an As vacancy with added O near the interface of Al2O3 on As-terminated GaAs(001), 0.7 Å into the GaAs from interface 1, the upper As-terminated (001) face of GaAs against Al2O3 by HISS (remark: one site in one model; the same calculation in HSE06 missed its lab check) -> E(+1/-1) − E_V, with E_V of GaAs 0.78 eV
arsenic vacancy (V_As) in the vicinity of the HfO₂/GaAs(110) interface, 0.9 Å into the GaAs from interface 1, the upper (110) face of GaAs against HfO₂, site bonded to 3 Ga + 1 Hf by TASK (remark: one site in one model; includes a wider rearrangement of the stack; not converged with the cell's size; the same calculation in HSE06 missed its lab check) -> E(+1/-1) − E_V, with E_V of GaAs 0.61 eV